At the DD-r2SCAN level, gold substituting for aluminum (AuAl) in w-aluminium nitride (lowest-energy configuration for each charge state) (remark: not checked against measurements) shows a relaxation volume (charge -1, Fermi level at the valence band top) of 10.2 Å³, a relaxation volume (charge -1, Fermi level at the conduction band bottom) of 3.2 Å³, a slope of the formation energy with tensile biaxial strain in the (001) plane (charge -1, Fermi level at the valence band top) of -346 meV/% and a slope of the formation energy with tensile strain under uniaxial stress along [100] (charge -1, Fermi level at the valence band top) of -123 meV/%.
At the HISS level, interstitial H near the interface of amorphous SiO2 on amorphous InGaZnO4 (0.9 Å into the amorphous InGaZnO4 from interface 1, bonded to 1 O at charge +1, bonded to 2 Ga at charge -1, Fermi level at the VBM of amorphous InGaZnO4, against H2 molecules) (remark: one site in one model; not checked against measurements) shows a formation energy (charge +1) of -4.00 eV, a formation energy (charge 0) of 2.57 eV and a formation energy (charge -1) of 4.85 eV.
At the transition-state theory on HSE06-D3(BJ)//r2SCAN+rVV10 level, (tert-butylimido)tris(dimethylamido)tantalum adsorbed on NH₂/NH-terminated amorphous Si₃N₄ (4.3 NH₂/nm², 4.3 NH/nm²) (1.16 nm² slab cell, gas phase at 10 Pa) (remark: not checked against measurements; crowded by its periodic images; one patch of a glass that a learned potential made; the slab has a lower form) shows a log10 of the equilibrium fractional coverage by the intact molecule, ignoring reactions (250 °C) of -3.8.
According to HSE06 ΔSCF on r2SCAN+rVV10 geometries, a Cl atom (bonded to Si, and to Mg of the surface; one of 2 alike) of intact adsorbed SiH2Cl2 on clean MgO(100) (adsorption density 0.71 nm⁻²) (remark: not checked against measurements; a bond of the surface opens) has a core-level Cl 2p3/2 binding-energy shift (relative to Cl bonded to Si in gaseous SiH2Cl2) of -3.50 eV.
According to RPBE, an isolated F atom on pristine W₂N(001) (tetragonal, prototype β-Mo₂N) (remark: not checked against measurements; the surface is metastable, as it has a lower form) has an adsorption energy from the free atom (negative if bound) of -5.223 eV.
According to DFT (r2SCAN), lithium fluoride (1 1 0) (No. 225) (15.5 Å slab with stepped termination, surface cell a = 3.99 Å, b = 5.64 Å, outermost F site) has a Bader charge of -0.92 e and a shortest F-Li distance of 1.916 Å.
At the DFT (r2SCAN) level, an In atom (bonded to 6 O; 3.83 Å from the defect) at an O vacancy holding one H (charge -1; as H on metal; the missing O was bonded to 1 Ga and 2 Zn; nearest metals Zn at 2.0 Å, Zn at 2.0 Å, Ga at 2.1 Å, In at 2.6 Å and Ga at 3.3 Å) in amorphous In-Ga-Zn oxide (In:Ga:Zn = 5:1:3) (remark: not checked against measurements; a learned potential made the glass; metals trap two of the electrons, and in HSE06 such forms are almost never as stable as charge +1; without the cell's charged background, about 0.2 eV higher per unit of positive charge; with the core hole its sign may differ) shows an initial-state In 1s binding-energy shift (relative to its element's mean in the defect-free film) of -0.38 eV and an initial-state In 1s binding-energy shift (relative to the same atom without the defect) of -0.03 eV.
At the DFT (r2SCAN) level, Mg on Ti's site next to interstitial H in anatase TiO2 (I41/amd) (charge -1) (remark: such values missed their lab check) shows an initial-state O 1s binding-energy shift from the perfect crystal (one atom 3.3 Å from the defect's centre) of -0.47 eV and an initial-state O 1s binding-energy shift from the perfect crystal (one atom 4.2 Å from the defect's centre) of -0.03 eV.
At the DFT (r2SCAN) level, W (Im-3m) (under a constant hydrostatic pressure of 4 GPa, in shear on (112) along [-1-11], other stresses relaxed, stress and strain counted from the hydrostatic state) shows a strain normal to the plane (at 1.4% shear strain) of 0.0 %, a strain normal to the plane (at 3.5% shear strain) of 0.0 %, a strain normal to the plane (at 7% shear strain) of 0.2 %, a strain normal to the plane (at 10.5% shear strain) of 0.5 %, a strain normal to the plane (at 14% shear strain) of 0.9 % and a strain normal to the plane (at 17.5% shear strain) of 1.5 %.
At the transition-state theory on optB88-vdW//r2SCAN+rVV10 level, MoOCl4 adsorbed on a full inhibitor layer of acetic acid (bound by AcOH → C2H3O2* + ½ H2; 5.6 per nm²) on clean TiN(100) (1.78 nm² slab cell, gas phase at 10 Pa) (remark: not checked against measurements; each molecule is taken to wait as the bound ion; the adsorbed precursor is ionized, so this holds only at about one per cell; with estimated vibrations) shows a log10 of the equilibrium fractional coverage by the intact molecule, ignoring reactions (400 °C) of 0.0.
According to LAK ΔSCF on r2SCAN geometries, an In atom (neighbours O at 1.98, 2.26, 2.35, 2.39 and 2.51 Å; H at 1.79 Å; nearest metal Ga at 3.10 Å; 1.79 Å from the defect) at an O vacancy holding two H (charge +2; as one H on metal and a hydroxyl; the missing O was bonded to 3 In and 1 Zn; nearest metals In at 2.0 Å, In at 2.3 Å, In at 2.4 Å, Zn at 2.4 Å and Zn at 3.0 Å) in amorphous InGaZnO4 (remark: not checked against measurements; a learned potential made the glass; without the cell's charged background, about 0.2 eV higher per unit of positive charge) has a core-level In 3d binding-energy shift (relative to its element's mean in the defect-free film) of 0.46 eV.
At the RPBE level, an isolated Co adatom on Co(0001) with in-surface Ag at a concentration of 1/4 ML (remark: the same calculation in r2SCAN+rVV10 missed its lab check on metal adatoms; the added element's arrangement is assumed) shows an adsorption energy from the free atom (negative if bound) of -3.723 eV.